Calculated properties

With hybrid DFT (HSE06), we obtain for Sb-site N (N$_{\mathrm{Sb}}$) in Al$_{2}$SbAs in P-4m2 (an ordered alloy) an only thermodynamically stable charge state of 0.00 e.
With DFT (r2SCAN), we obtain for V solute in HfB$_{2}$ (hafnium diboride) in P6/mmm (rich limits set by the pure elements or spontaneous vacancies, ignoring other compounds) (remark: not checked against measurements; may not be converged with the cell's size; this route is in doubt) an equilibrium interstitial diffusion activation energy Q in the Hf-rich limit, measured from its lowest-energy site of 10.69 eV and an equilibrium interstitial diffusion activation energy Q in the B-rich limit, measured from its lowest-energy site of 13.90 eV.
Calculations on the band of the antisymmetric deformation of CH3 bonded to C (mixed with the scissor of CH2 bonded to C and N; 4 modes per cell) at the reacting site after the step O-H* + SiMe3(NEt2) → O-SiMe2(NEt2)* + CH4 on hydroxylated (101) face of α-cristobalite SiO$_{2}$ with 4.9 OH nm⁻² present as single silanols (1.6 nm² cell) with r2SCAN+rVV10 (remark: the product may have lower forms) yield a relative contribution of the named vibration to the band of 80 %.
Calculations on an In atom (bonded to 5 O; to 6 O without the defect; 3.92 Å from the defect) at interstitial H (charge -1; as H on metal; nearest metals Ga at 1.6 Å, In at 2.1 Å, In at 2.6 Å, In at 3.2 Å and In at 3.5 Å) in a-InGaO (In:Ga = 2:1) with DFT (r2SCAN) (remark: such values missed their lab check, which had only other elements; a learned potential made the glass; usually not the lowest form at this charge) yield a nuclear quadrupole interaction constant C_Q(¹¹⁵In) of 300 MHz and an asymmetry parameter of the nuclear quadrupole interaction of 0.77.
Calculations on Mo(CH$_{2}$CHCH$_{2}$)$_{4}$* → Mo(CH$_{2}$CHCH$_{2}$)$_{3}$(CH$_{2}$CHCH)* + H* on Mo(110) precovered with 2.9 CH$_{2}$CHCH$_{2}$/nm² (1.75 nm² cell) with RPBE//rev-vdW-DF2 (remark: the layer rearranges into a higher form than its reference, and a lower one may exist; the search may have missed a lower arrangement of the layer; a lower path may have been missed; any barrier to entering the layer is left out) yield a saddle-point energy with respect to the gaseous reactant of 1.99 eV.
Calculations on Ba on Hf's site next to F on O's site in monoclinic HfO2 in P21/c (in its lowest form at each charge) with DD-r2SCAN (remark: not checked against measurements) yield a lowest principal elastic dipole moment at charge -3 and E$_{F}$ = E$_{v}$ (positive sign: defect expands the lattice) of 23.9 eV, an intermediate principal value of the elastic dipole tensor (positive = expansive) for charge state -3, Fermi level at the VBM of 27.3 eV and a highest elastic dipole principal value for the defect with charge -3, Fermi level at the top of the valence band (expansion positive) of 36.2 eV.
With DD-PBE0 on HSE06 geometries, we obtain for the Te–O complex (Te$_{\mathrm{Si}}$–O$_{\mathrm{i}}$) in elemental silicon-I (charge +1, spin 1/2, about Cs symmetry, nucleus: Si with 4 Si at 2.35 to 2.36 Å, 5.75 Å from the atom with the most spin, mean of 2 alike, the lower in isotropic coupling's size of 2 such) (remark: probably depends on the cell's size) a net unpaired spin inside the atomic Voronoi polyhedron of 0.008 electrons.
Calculations on one Cl atom on free-standing monolayer 1H-MoS$_{2}$ with O in place of one S of the upper face (at the transition state for passing through) with r2SCAN+rVV10 (remark: bonds of the sheet break open; new bonds form within the sheet) yield a highest harmonic wavenumber of the guest with the sheet frozen of 445 1/cm, a 2nd highest harmonic vibrational frequency of the guest (sheet fixed) of 252 1/cm and a harmonic frequency of the adsorbate's 3rd highest mode (substrate held fixed) of 169 1/cm.
Calculations on a free-standing 0.86 nm diameter [001] nanowire of IrSi in Pnma (26 atoms per repeat, as Ir13Si13) with DFT (r2SCAN) (remark: not checked against measurements) yield an E − E$_{bulk}$ per atom at 0 K of 0.949 eV per atom and an excess energy normalized by the nominal surface area at 0 K of 2.32 J/m².
With r2SCAN + one-dimensional multiphonon theory with HSE06 coupling, we obtain for Si-site Tc (Tc$_{\mathrm{Si}}$) in beta-trisilicon tetranitride (net spin 1 μB at charge -2 and 0 μB at charge -3, in a metastable form at charge -3) (remark: one charge is never the lowest (negative U); a lower electronic state was found; one charge would lose its carrier to a band; the repulsion is overstated; such values missed their lab check badly, and real capture can be far faster) a σ$_{n}$ (direct multiphonon, 300 K, q = -2) of 6.9e-23 cm².
With r2SCAN+rVV10, we obtain for a gain peak (mostly the C-C stretch of CH bonded to two C and Ru) in the infrared difference spectrum (after less before, reacting groups only, field normal to the surface, 20 cm-1 line width) of the step Ru(EtCp)2 → C14H17Ru* + H* (Ru(EtCp)2 dissociates at a C-H bond of an ethyl's CH3) on pristine Ir(111) slab (1.0 nm² cell) (remark: not checked against measurements; the product may have lower forms) an IR intensity gain per cell, expressed as a single line of equal peak height of 3.7 km/mol.
Calculations on the recoil ejection of CuO from the surface of initially bare Cu(111), then modified (added O: 1.5 per nm²) (kick along the outward normal to the group CuO as a whole with ligands that it shared with its neighbours, which has 9 Cu-Cu and 2 O-Cu bonds to the surface and whose Cu lies 1.09 Å below the highest atom, 0.66 nm² cell at 0 K, one trajectory after a recoil of 7.744 eV) with r2SCAN molecular dynamics yield a CuO kinetic energy perpendicular to the surface at 129.76 fs of 0.84 eV and a CuO kinetic energy perpendicular to the surface at 176.45 fs of 0.25 eV.